* ZrCo2 in Fd-3m: DFT-PBEsol density of states within about 0.2 eV of the Fermi energy 1.226 states/eV per atom